{"formula": "AsBeGeP", "sg": "Cc, No. 9", "xc": "DFT-r2SCAN", "volume [Å³ per atom]": 19}
{"formula": "In5As3Se3", "sg": "Cm", "case": "start: r²SCAN, carriers: holes", "xc": "G0W0 from r²SCAN, with spin-orbit coupling where it matters, averaged at 300 K, over all directions", "mean hole mass by G0W0 [mₑ]": 0.379}
{"formula": "LaAuO2", "sg": "P63/mmc", "xc": "DFT-r2SCAN", "density [g/cm³]": 7.88, "energy above competing phases [meV/atom]": 62, "cohesive energy [eV/atom]": 5.63}
{"formula": "Mg3MoN4", "sg": "Pmn2_1, No. 31", "case": "gap: G0W0, wavelength: 193, period: 100, width: 30, height: 150", "xc": "r²SCAN with the gap of G0W0 from r²SCAN, with independent particles", "film's refractive index n at 193 nm": 2.57, "film's extinction coefficient k at 193 nm": 0.93}
{"formula": "Ti4V3", "sg": "R-3m, No. 166", "xc": "DFT-r2SCAN", "bulk modulus [GPa]": 112}
{"formula": "IrMg2Sn", "sg": "P6_3/mmc, No. 194", "xc": "DFT-r2SCAN", "shear modulus [GPa]": 49, "Young's modulus [GPa]": 127}
{"formula": "N2SrZr", "sg": "R-3m, No. 166", "xc": "Boltzmann equation in the hybrid HSE06", "share of the lattice thermal conductivity that is tunnelling between modes at 300 K by the Boltzmann equation in HSE06 [%]": 7.31, "ratio of the best direction's lattice thermal conductivity to the worst's at 300 K by the Boltzmann equation in HSE06": 1.30, "lattice thermal conductivity in its worst direction at 300 K by the Boltzmann equation in HSE06 [W/(m K)]": 4.24, "mean width of the phonons, as a share of their frequency, at 300 K by the Boltzmann equation in HSE06 [%]": 5.91, "mean lattice thermal conductivity in HSE06 at 300 K [W/(m K)]": 5.09}
{"formula": "NaErTe2", "sg": "R-3m", "xc": "r²SCAN+rVV10", "energy of formation [eV per atom]": -1.6}
{"formula": "Ca6MnSc(BO3)6", "sg": "P-1", "xc": "r²SCAN+U", "remark": "the magnetic order is undecided", "largest atomic moment [μB]": 3.35, "magnetisation [T]": 0.13, "lead of parallel spins over the best other order [meV per magnetic atom]": 0.0}
{"formula": "Ti3W", "sg": "Fm-3m, No. 225", "xc": "DFT-r2SCAN", "computed band gap [eV]": 0.0}
{"formula": "La2Mo3O12", "sg": "C2/c", "xc": "r²SCAN+U", "density [g/cm³]": 4.87, "energy above competing phases [meV/atom]": -6, "lab value": "density 4.77 g/cm³ (given as specific gravity)"}
{"formula": "AlCuHg2Te4", "sg": "Pmn2_1, No. 31", "xc": "r²SCAN+rVV10", "density [g/cm³]": 6.80, "energy above competing phases [meV/atom]": 7, "cohesive energy [eV/atom]": 2.69}
{"formula": "Cd2ZnSe3", "sg": "Cc", "case": "(22-1) surface", "xc": "r²SCAN+rVV10", "surface energy [J/m²]": 0.6}
{"formula": "MgPd4", "sg": "I4/m, No. 87", "xc": "DFT-r2SCAN", "net moment [μB per atom]": 0.0}
{"formula": "Ba2HoTaO6", "sg": "I4/m", "xc": "DFT-r2SCAN", "density [g/cm³]": 7.93, "energy above competing phases [meV/atom]": -90}
{"formula": "BaGe7N10", "sg": "Pc", "xc": "DFT-PBEsol", "net moment [μB per atom]": 0.0}
{"formula": "hexagonal lanthana", "sg": "P-3m1, No. 164", "xc": "DFT-r2SCAN", "electronic permittivity": 4.45, "lowest optical vibration at Γ [cm⁻¹]": 102, "highest vibration at Γ, with the longitudinal shift [cm⁻¹]": 558, "mean frequency of the polar vibrations [cm⁻¹]": 195, "lab value": "electronic permittivity 4 (from refractive index squared)"}
{"formula": "Ba3N4Re", "sg": "Pmn2_1, No. 31", "xc": "DFT-r2SCAN", "energy of formation [eV per atom]": -0.9}
{"formula": "1T-platinum ditelluride", "case": "(0001) surface plane", "xc": "DFT-r2SCAN", "surface energy [J/m²]": 0.1}
{"formula": "Nb3O10Sr4", "sg": "Pbca, No. 61", "xc": "DFT-r2SCAN", "bulk modulus [GPa]": 159}
{"formula": "cubic lead magnesium tungstate", "xc": "DFT-r2SCAN", "net moment [μB per atom]": 0.0}
{"formula": "CaF6Mg2", "sg": "P4_2/mnm, No. 136", "xc": "DFT-r2SCAN", "static permittivity": 6}
{"formula": "S4Sc2Zn", "sg": "Fd-3m, No. 227", "xc": "r²SCAN, of the electrons alone, at long wavelengths", "birefringence": 0.000, "refractive index": 2.605}
{"formula": "ilmenite-type manganese metastannate", "xc": "DFT-HSE06", "computed least direct gap [eV]": 2.46}